Calculated properties

BEEF-vdW run on (110) tetragonal Al2PSb surface [I-42d, no. 122], 6.2 Å thick film finished: E_vac − E_VBM = 5.37 eV